Calculated properties

crystal & symmetry & method & volume per atom [Å3/atom] \\
\hline
InBN2 & R3 & PBE+D3(BJ) & 12.4 \\